Simulation summary

Compound; Symmetry; System; Functional; Remark; Result
the Al vacancy on Al-terminated L12 Al3Sc(210); -; ideal cut, lowest-energy termination; RPBE; "the same calculation in r2SCAN missed its lab check on pure metals' adatoms; its lowest form is 2 × Al vacancy plus Al adatom; a lower path may exist; a lower form of the defect may exist; uses lower magnetic states in which it wasn't relaxed; this ideal face wouldn't be stable in equilibrium"; "migration barrier (across [001]) 1.34 eV; saddle-point energy relative to the unreconstructed defect (across [001]) 1.34 eV"
w-aluminum nitride; -; diffusion of interstitial Mn, path: the lowest for long-range travel within one plane, charge +2; HSE; not checked against measurements; "migration barrier 1.31 eV; migration volume (positive if pressure raises the barrier) 2.1 Å³"
vacant Si site on the Si-terminated (001) facet of RhSi (structure type MnP); -; most stable bulk-truncated termination; GGA-PBEsol; "the same calculation in r2SCAN missed its lab check on pure metals' adatoms; this ideal face wouldn't be stable in equilibrium"; migration barrier (along [010]) 1.09 eV
atomic silicon adsorbed on the Si-terminated (10-11) surface of TaSi2 in the C40 structure; -; top atoms rearranged into the most stable geometry found in the bulk-terminated surface cell; GGA-PBEsol; the same calculation in r2SCAN missed its lab check on pure metals' adatoms; "migration barrier (along [010]) 0.59 eV; migration barrier (across [010]) 0.78 eV"
Al_ads on the Al/Au-terminated (10-1) surface of AuAl (P21/m); -; ideally cut slab, termination of lowest surface energy, bulk cell with β = 92°; r²SCAN; "this method missed its lab check on pure metals' adatoms; may depend on the cell's size; this ideal face wouldn't be stable in equilibrium"; migration barrier (along [010]) 0.15 eV
aluminum vacancy at the calcium-terminated (311) face of Al2Ca in the C15 structure; -; most stable bulk-truncated termination; RPBE; "the same calculation in r2SCAN missed its lab check on pure metals' adatoms; this ideal face wouldn't be stable in equilibrium"; "migration barrier (along [0-11]) 0.94 eV; activation energy of diffusion, formation plus migration (along [0-11], stoichiometric crystal at 300 °C) 1.15 eV"
bixbyite In2O3; Ia-3; S migration by the interstitial mechanism, path: the lowest for long-range travel, charge +2; HSE; not checked against measurements; migration barrier 1.51 eV
Ru2Al3; I4/mmm, No. 139; V_Ru-V_Al divacancy; r²SCAN; "this method missed its lab check on diffusion in compounds; a lower path may exist; uses lower magnetic states in which it wasn't relaxed"; "migration barrier (along c) 2.40 eV; activation energy of diffusion, formation plus migration (along c, stoichiometric crystal at 300 °C) 6.03 eV"
zincblende gallium phosphide; F-43m, No. 216; diffusion of interstitial Al, path: the lowest for long-range travel, charge +3; HSE; not checked against measurements; "migration barrier 1.22 eV; migration volume (positive if pressure raises the barrier) 0.0 Å³; slope of the migration barrier with tensile biaxial strain in the (001) plane 0 meV/%; slope of the migration barrier with tensile strain under uniaxial stress along [110] (minimum over orientations) -8 meV/%; slope of the migration barrier with tensile strain under uniaxial stress along [110] (maximum over orientations) 8 meV/%"
diffusion of the O vacancy in bulk monoclinic ZrO2; -; q = +2; HSE; "not checked against measurements; no finite-size charge correction"; migration barrier 0.75 eV
ZrN; Fm-3m; Na migration by the interstitial mechanism; optB86b-vdW on r²SCAN geometries; not checked against measurements; "migration barrier (in all three dimensions) 1.27 eV; solution energy at the highest saddle (against bulk Na) 9.94 eV"
sapphire (alumina); -; diffusion of interstitial In, path: the lowest for long-range travel, charge +3; GGA-PBEsol; not checked against measurements; "migration barrier 3.37 eV; migration volume (positive if pressure raises the barrier) 6.6 Å³; slope of the migration barrier with tensile biaxial strain in the (001) plane 229 meV/%; slope of the migration barrier with tensile strain under uniaxial stress along [100] (minimum over orientations) 55 meV/%; slope of the migration barrier with tensile strain under uniaxial stress along [100] (maximum over orientations) 109 meV/%"
missing Al atom in the fcc Al(110) surface; -; ideal, unreconstructed surface; r²SCAN; "this method missed its lab check on pure metals' adatoms; this ideal face wouldn't be stable in equilibrium"; "migration barrier (along [-110]) 0.54 eV; migration barrier (across [-110]) 0.54 eV"
missing Cu atom in the fcc Cu(110) surface; -; larger 160-site slab cell, bulk-terminated surface; RPBE; the same calculation in r2SCAN missed its lab check on pure metals' adatoms; "migration barrier (along [-110]) 0.54 eV; migration barrier (across [-110]) 0.73 eV"
surface Si vacancy on Si-terminated Pt2Si(001) (I4/mmm phase); -; most stable bulk-truncated termination; GGA-PBEsol; "the same calculation in r2SCAN missed its lab check on pure metals' adatoms; this ideal face wouldn't be stable in equilibrium"; migration barrier 1.38 eV
Al adatom on Al-terminated θ-CuAl2(110); -; top atoms rearranged into the most stable geometry found in the bulk-terminated surface cell; RPBE; the same calculation in r2SCAN missed its lab check on pure metals' adatoms; "migration barrier (along [1-11]) 0.50 eV; activation energy of diffusion, formation plus migration (along [1-11], stoichiometric crystal at 300 °C) 0.82 eV; migration barrier (across [1-11]) 0.29 eV; activation energy of diffusion, formation plus migration (across [1-11], stoichiometric crystal at 300 °C) 0.62 eV"
diffusion of the Al vacancy along the coincidence interface of NiAl(110) with Ta-terminated WC-type TaN(0001); -; coincidence-site match of 13:20 surface cells, θ = 16.1°, TaN strain 1.5%, -0.6%; GGA-PBEsol; "the same calculation in r2SCAN missed its lab check; an idealized interface; may depend on the cell's width"; "migration barrier (along [001]) 2.39 eV; migration barrier (along [1-10]) 2.39 eV; migration barrier in the easiest direction minus the bulk's 0.49 eV; migration barrier in the easiest direction minus the bulk's, plus the segregation energy -0.79 eV"
BN; F-43m; O migration by the interstitial mechanism, path: the lowest for long-range travel, charge 0; GGA-PBEsol; not checked against measurements; "migration barrier 2.01 eV; migration volume (positive if pressure raises the barrier) 1.3 Å³; slope of the migration barrier with tensile biaxial strain in the (001) plane (minimum over orientations) -88 meV/%; slope of the migration barrier with tensile biaxial strain in the (001) plane (maximum over orientations) 34 meV/%; slope of the migration barrier with tensile strain under uniaxial stress along [110] (minimum over orientations) -155 meV/%; slope of the migration barrier with tensile strain under uniaxial stress along [110] (maximum over orientations) 189 meV/%"
tantalum carbide (TaC); Fm-3m, No. 225; vacancy-mediated Si diffusion, substitutional on the C site, paired with V_C; r²SCAN; "not checked against measurements; activation energies built on it missed their lab check"; "migration barrier (in all three dimensions) 3.30 eV; top of the highest hop in which the guest moves (above the lowest guest-vacancy pair) 3.30 eV"
Al self-interstitial migration along the CsCl-type RuAl Σ3[1-10](111) STGB; -; -; GGA-PBEsol; "not checked against measurements; the defect's lowest form includes an antisite, and might come apart"; "migration barrier (along [1-10]) 1.74 eV; migration barrier (along [11-2]) 1.74 eV"
the Si vacancy on Si-terminated W5Si3-type W5Si3(110); -; top atoms shifted to the lowest form found in the cut's own cell; RPBE; the same calculation in r2SCAN missed its lab check on pure metals' adatoms; "migration barrier (along [001]) 2.72 eV; activation energy of diffusion, formation plus migration (along [001], stoichiometric crystal at 300 °C) 4.26 eV; migration barrier (across [001]) 3.13 eV; activation energy of diffusion, formation plus migration (across [001], stoichiometric crystal at 300 °C) 4.67 eV"
calcium fluoride (CaF2); Fm-3m, No. 225; diffusion of interstitial Cu, path: the lowest for long-range travel, charge +1; r²SCAN; not checked against measurements; "migration barrier 1.44 eV; migration volume (positive if pressure raises the barrier) 14.0 Å³; slope of the migration barrier with tensile biaxial strain in the (001) plane (minimum over orientations) -122 meV/%; slope of the migration barrier with tensile biaxial strain in the (001) plane (maximum over orientations) -92 meV/%; slope of the migration barrier with tensile strain under uniaxial stress along [110] (minimum over orientations) -111 meV/%; slope of the migration barrier with tensile strain under uniaxial stress along [110] (maximum over orientations) 62 meV/%"
alpha-Ti; P63/mmc; Re migration by the vacancy mechanism, path: the lowest for long-range travel within one plane, on Ti's site, paired with a vacancy of Ti; r²SCAN; -; migration barrier 0.82 eV
cuprite cuprous oxide; -; diffusion of interstitial Na, path: the lowest for long-range travel, charge +1; GGA-PBEsol; not checked against measurements; "migration barrier 0.11 eV; migration volume (positive if pressure raises the barrier) -2.4 Å³; slope of the migration barrier with tensile biaxial strain in the (001) plane (minimum over orientations) -34 meV/%; slope of the migration barrier with tensile biaxial strain in the (001) plane (maximum over orientations) 82 meV/%; slope of the migration barrier with tensile strain under uniaxial stress along [110] (minimum over orientations) -33 meV/%; slope of the migration barrier with tensile strain under uniaxial stress along [110] (maximum over orientations) 23 meV/%"
iridium oxide (IrO2); P42/mnm, No. 136; diffusion of interstitial W; RPBE on r²SCAN geometries; not checked against measurements; "migration barrier (along [001]) 0.85 eV; migration barrier (in all three dimensions) 1.14 eV; solution energy at the highest saddle (against bulk W) 3.45 eV; energy of the true interstitial above the lowest form, where it takes a host atom's site 0.30 eV; migration barrier as a true interstitial, never resting on a host atom's site 0.54 eV"
molybdenum disilicide (MoSi2); I4/mmm, No. 139; diffusion of interstitial Al; RPBE on r²SCAN geometries; not checked against measurements; "migration barrier (within the (001) plane) 0.91 eV; upper bound on the migration barrier (in all three dimensions) 3.20 eV"
zirconium monosilicide (ZrSi); Cmcm, No. 63; zirconium-on-silicon-site plus silicon monovacancy pair; RPBE; "the same calculation in r2SCAN missed its lab check on diffusion in compounds; a lower path may exist"; "migration barrier (along b) 4.16 eV; activation energy of diffusion, formation plus migration (along b, stoichiometric crystal at 300 °C) 9.55 eV"
tungsten carbide (WC); P-6m2, No. 187; vacancy-mediated Cu diffusion, substitutional on the W site, paired with V_W; RPBE on r²SCAN geometries; "not checked against measurements; activation energies built on it missed their lab check"; "migration barrier (within the (001) plane) 3.20 eV; upper bound on the migration barrier (in all three dimensions) 4.12 eV; top of the highest hop in which the guest moves (above the lowest guest-vacancy pair) 1.60 eV"
vacancy left by removing one Si atom from the Si/Zr-terminated (211) surface of CuAl2-type Zr2Si; -; most stable bulk-truncated termination; RPBE; "the same calculation in r2SCAN missed its lab check on pure metals' adatoms; this ideal face wouldn't be stable in equilibrium"; "migration barrier (along [-111]) 2.10 eV; activation energy of diffusion, formation plus migration (along [-111], stoichiometric crystal at 300 °C) 2.88 eV"
Zr3Al; Pm-3m, No. 221; point defect Al_{i}; r²SCAN; this method missed its lab check on diffusion in compounds; "migration barrier 0.13 eV; activation energy of diffusion, formation plus migration (stoichiometric crystal at 300 °C) 3.97 eV"
Si surface vacancy on CuAl2-structured Hf2Si(211) with mixed Hf–Si termination; -; most stable bulk-truncated termination; GGA-PBEsol; "the same calculation in r2SCAN missed its lab check on pure metals' adatoms; this ideal face wouldn't be stable in equilibrium"; "migration barrier (along [-111]) 2.41 eV; activation energy of diffusion, formation plus migration (along [-111], stoichiometric crystal at 300 °C) 3.23 eV"
diffusion of the Al self-interstitial along the coincidence interface of Al3Sc(111) with O-terminated α-quartz SiO2(0001); -; coincidence-site match of 3:4 surface cells, θ = 30°, SiO2 strain 1.7%, 1.7%; r²SCAN; "this method missed its lab check; an idealized interface; a lower structure may exist"; "migration barrier (along [10-1]) 1.21 eV; migration barrier (along [-12-1]) 1.21 eV; migration barrier in the easiest direction minus the bulk's 1.14 eV; migration barrier in the easiest direction minus the bulk's, plus the segregation energy -1.61 eV"